Computed values

We ran harmonic transition-state theory on r2SCAN+rVV10//rev-vdW-DF2 on the reaction CH2C(CH)N* + O* → CHC(CH)N* + OH* on the Mo(111) surface (remark: the same calculation in rev-vdW-DF2 missed its lab check on barriers) and found that its log10 of the forward rate constant in s⁻¹ (200 °C, per site at unit coverages) is -3.7, its log10 of the forward rate constant in s⁻¹ (300 °C, per site at unit coverages) is -0.8, its log10 of the forward rate constant in s⁻¹ (400 °C, per site at unit coverages) is 1.3 and its log10 of the backward rate constant in s⁻¹ (300 °C, per site at unit coverages) is 2.3.

When an isolated pair of neutral Mg and Ru atoms (lowest electronic state found) is calculated with scalar-relativistic r2SCAN, the highest occupied orbital energy (1.8 Å apart) is -3.62 eV, the highest occupied orbital energy (2 Å apart) is -3.29 eV, the highest occupied orbital energy (2.2 Å apart) is -3.10 eV and the highest occupied orbital energy (2.4 Å apart) is -3.94 eV.

When Sb adatom on a free-standing 1H-MoTe2 monolayer containing a single top-layer Te vacancy (where it lands from below) is calculated with r2SCAN+rVV10 (remark: this method missed its lab check), the height above the sheet's mid-plane is -4.43 Å.

We ran HSE06 on r2SCAN geometries on an O atom (bonded to 2 In and 2 Ga; 2.72 Å from the defect) at an O vacancy holding one H (charge -1; as H on metal; the missing O was bonded to 1 In, 1 Ga and 2 Zn; nearest metals Ga at 1.5 Å, In at 1.9 Å, Zn at 2.2 Å, In at 3.0 Å and In at 3.6 Å) in amorphous multicomponent oxide with In, Ga and Zn cations in a mole ratio of 2:1:2 (remark: such values missed their lab check; a learned potential made the glass; metals trap two of the electrons, and in HSE06 such forms are almost never as stable as charge +1) and found that its quadrupole coupling C_Q of ¹⁷O is -2.76 MHz.

When antimony on a phosphorus site at an antiphase domain boundary lying on (110) in gallium monophosphide [F-43m] (after sliding sideways from the ideal structure, charge 0) is calculated with r2SCAN (VASP), the Bader charge of Sb (on the site nearest the fault plane) is -0.1 e, the shortest Sb-P distance (on the site nearest the fault plane) is 2.483 Å, the displacement of Sb off its site (on the site nearest the fault plane) is 0.06 Å, the Bader charge of Sb (far from the fault) is -0.4 e, the shortest Sb-Ga distance (far from the fault) is 2.553 Å and the displacement of Sb off its site (far from the fault) is 0.00 Å.

We ran rev-vdW-DF2 on Rh(cyclo[CCHCHCHCH])(cod) adsorbed on Rh(211) (cod: 1,5-cyclooctadiene) and found that its shortest bond from adsorbate Rh to surface Rh is 2.66 Å, its shortest bond from adsorbate C to surface Rh is 2.08 Å, its shortest bond from adsorbate H to surface Rh is 2.01 Å, its longest Rh-C bond length within the adsorbate is 2.26 Å and its longest C-C bond length within the adsorbate is 1.55 Å.

We ran DFT-PBEsol on the band of the symmetric C-H stretch of CH3 bonded to N (2 modes per cell) at the reacting site before the step O-H* + O-SiMe2(NMe2)* → (O)2SiMe2* + HNMe2 (earlier: SiMe2(NMe2)2 binds at O-H and loses NMe2 as HNMe2) on amorphous SiO2 surface with 4.1 OH groups per nm² (1.5 nm² cell) (remark: not checked against measurements; one small patch, and a learned potential made the glass; rough, from few k-points) and found that its infrared intensity (per cell, summed over both in-plane directions) is 52 km/mol.

We ran ωB97M-V//PBE0-D3(BJ) on the gas-phase reaction Ru(C2H5)Cp(CO)2 → RuHCp(CO)2 + C2H4 (remark: not checked against measurements) and found that its reaction enthalpy at 298 K is 57.8 kJ/mol.

When gaseous GeH3(NCO) (name: (isocyanato)germane) is calculated with ωB97X-D3(BJ), the zero-point energy is 1.015 eV and the highest harmonic wavenumber is 2367 cm-1.

When gaseous MoHCl (name: chlorohydridomolybdenum) is calculated with binary-encounter-Bethe (BEB) theory on Hartree-Fock orbitals with an ωB97M-V threshold (remark: not checked against measurements; Hartree-Fock's electronic state may differ from DFT's), the total electron-impact ionization cross section at 70 eV is 9.05 Å², the total electron-impact ionization cross section at 100 eV is 8.65 Å², the total electron-impact ionization cross section at 200 eV is 6.73 Å², the total electron-impact ionization cross section at 500 eV is 3.90 Å² and the total electron-impact ionization cross section at 1000 eV is 2.35 Å².

When Au2InGa2 [P63/mmc] (averaged over orientations, single crystal with fully diffuse surfaces) is calculated with PBEsol + a Boltzmann size-effect model (remark: not checked against measurements; its bulk resistivity comes from a calculation that missed its lab check), the square-wire resistivity at 295 K (5 nm wide) is 40.6 μΩ cm, the square-wire resistivity at 295 K (10 nm wide) is 27.2 μΩ cm, the square-wire resistivity at 295 K (20 nm wide) is 20.4 μΩ cm and the square-wire resistivity at 295 K (50 nm wide) is 16.4 μΩ cm.

When the reaction Al(CH3)2Cl* + CoCl2* → Al(CH3)2Cl2* + CoCl* on Al/Co-terminated CoAl(110) is calculated with harmonic transition-state theory on optB88-vdW//rev-vdW-DF2 (remark: the same calculation in rev-vdW-DF2 missed its lab check on barriers; a bond is so stretched that an adsorbate may be little more than its pieces; a pose with a barely broken bond is lower; the program warned about an electronic state; close to its periodic image, so may depend on the cell's size; only an estimate, as no saddle converged), the log10 of the backward rate constant in s⁻¹ (300 °C, per site at unit coverages) is 4.8.

When a vacancy on the O sublattice (VO) in hexagonal lanthanum sesquioxide (on the O site with 6 La neighbours at a mean 2.73 Å, net spin 1 μB at charge +1 and 0 μB at charge 0) is calculated with DD-r2SCAN, the mass-weighted displacement ΔQ between the charge states (+1/0) is 2.06 amu^½ Å and the largest displacement of an atom between the charge states (+1/0) is 0.08 Å.

When the reaction Ru(cod)(CO)3(g) + 19 O3(g) → Ru(s) + 11 CO2(g) + 6 H2(g) + 19 O2(g) (cod: 1,5-cyclooctadiene) is calculated with r2SCAN+rVV10//rev-vdW-DF2 (remark: this method missed its lab check, putting depositions too far uphill), the electronic reaction energy is -71.57 eV, the reaction free energy with each gas at 1 bar (200 °C) is -82.70 eV, the reaction free energy with each gas at 1 bar (300 °C) is -84.85 eV and the reaction free energy with each gas at 1 bar (400 °C) is -86.98 eV.

We ran ωB97M-V/SMD//B3LYP-D4 with no outer waters on the aqueous [In(C2HO4)(H2O)6]²⁺ ion (pentagonal bipyramidal, singlet, ligand bound by 1 carboxyl O, protonated at carboxyl O; ligand, in any protonation state: oxalate) and found that its intrinsic atomic orbital charge on In is 1.67 e, its intrinsic atomic orbital charge on the oxalate ligand is -0.64 e, its mean intrinsic atomic orbital charge per water ligand is 0.16 e and its intrinsic atomic orbital charge on the most positive H is 0.447 e.

When gaseous PH2Cl (name: chlorophosphine) is calculated with r2SCAN-D4//ωB97X-D3(BJ) (remark: this method's mean absolute error is over its lab check's limit), the vertical ionization energy is 10.01 eV.

We ran transition-state theory on rev-vdW-DF2//r2SCAN+rVV10 (no better than guessing on published processes) on the initial uptake of trichloro(cyclopentadienyl)hafnium with no inhibitor on amorphous MoO3 slab model of molybdenum native oxide with 4.1 OH/nm² compared to an amorphous SiO2 slab with 4.1 OH/nm² (precursor at 10 Pa) (remark: this method missed its lab check on sticking probabilities; first steps on ideal surfaces, not a film's selectivity; one patch of a glass that a learned potential made; the slab has a lower form; this approach missed its lab check on selectivity; uptake on SiO2 may be too low) and found that its log10 of the uptake rate on oxidised Mo over that on SiO2 (250 °C) is 0.1 and its log10 of the uptake rate on oxidised Mo over that on SiO2 (350 °C) is 0.4.

When a Zn atom (in C2H5Zn; bonded to C, and to 3 O of the surface) of reacted ZnEt2 (split into C2H5Zn (on O) and C2H5 (on Al)) on pristine (0001) facet of α-phase Al2O3 (coverage 0.73 per nm²) is calculated with r2SCAN+rVV10 (remark: other products may be lower), the bond length Zn-C is 1.95 Å, the shortest bond length Zn-O (to the surface) is 1.97 Å, the longest bond length Zn-O (to the surface) is 2.15 Å and the height above the adsorbate-free surface's top heavy atom is 1.3 Å.

When the first intermediate in the aqueous cleavage of the Si-O bond of Si(OSiH3)2F-OSiH3 (a cluster model of SiO2) by water (helped by NH3) (3 further explicit waters, etchant at 1 mol/L, associative path; at this point: adduct) is calculated with B3LYP-D4/C-PCM, the Si-O distance (bond to the leaving group) is 1.765 Å.

We ran ωB97X-D3(BJ) on the gas-phase reaction MoO2Br2 + SiH3OH → MoO2(OSiH3)Br + HBr (second reactant: a molecular model of a lone silanol, in its smallest model; surface modeled: silica) and found that its activation entropy at 298 K and 1 bar (from separated reactants, singlet path) is -163.2 J/(mol K) and its zero-point contribution to the activation enthalpy (from separated reactants, singlet path) is -9.7 kJ/mol.

We ran r2SCAN+rVV10 on chlorine adatom on the clean GaN (10-10) surface (coverage 1.01 per nm²) and found that its deformation energy of the surface is 0.78 eV, its interaction energy of the deformed adsorbate and surface is -3.73 eV, its nonlocal dispersion term of the adsorption energy is -0.11 eV, its zero-point energy change on adsorption is 0.03 eV and its highest harmonic wavenumber of the adsorbate is 400 cm-1.

When solid Cu(C15H21N2)2 (C15H21N2 has SMILES CN=C(C=C(C)[N-]CC(C)C)c1ccccc1) (molecular crystal, space group C2/c, 2 formula units per primitive cell) is calculated with rev-vdW-DF2, the density is 1.284 g/cm³, the lattice constant along the unique axis is 13.906 Å and the lowest optical phonon wavenumber at Γ is 31 cm-1.

When Si–O bond cleavage in Si(NH2)2(OH)-OSiH3 (silicon oxynitride cluster model) by H2O in aqueous solution (3 further explicit waters, in pure water, associative path) is calculated with ωB97M-V/SMD//B3LYP-D4 (remark: this method missed its lab check; probably overstates the barrier, as another protonated group would leave first), the Gibbs energy barrier at 25 °C (largest rise from the reactants or any minimum reached first, even off the path) is 66.9 kJ/mol and the log10 of the Eyring rate per bond in s⁻¹ (25 °C, in pure water) is 1.1.

We ran DFT (LDA) on monoclinic (P21/c) HfO2 with Al on 12.5% of the cation sites and F on 6.25% of the anion sites (stress-free, one quasi-random Hf28Al4O60F4 cell) (remark: not checked against measurements) and found that its mean optical permittivity is 4.67.